DFT results

Formula	Symmetry	Case	Functional	Calculated band gap [eV]
TiPtSi	F-43m	-	PBE0	2.4
SrAl2TiO6	I-42m	-	PBE	1.4
ordered Ga0.5Al0.5N	P3m1	(0001)-plane biaxial strain: +1%	PBEsol	2.8
ordered YGa0.5Al0.5N2	P3m1	at 3 GPa	HSE06	2.3
Ru2IrNiSi8	P2/m	(001)-plane biaxial strain: -0.5%	r2SCAN	0.0
ordered Hf0.5Zr0.5Br2Cl2	P2	-	PBE0	4.8
Hf5CAs4	R-3m	-	SCAN	0.0
Ge7Si5	R3	-	HSE06@PBE	0.8